Crystal & Space group & Functional & Remark & E$_{mix}$ (ref. Ir$_{2}$Cu$_{3}$Al$_{5}$ and Ru$_{2}$Cu$_{3}$Al$_{5}$, both C2/m) [meV atom⁻¹] \\
\hline
RuIrCu$_{3}$Al$_{5}$ intermetallic & #8 & optPBE-vdW & doubtful: it includes the strain energy of another functional's geometry & 2.810 \\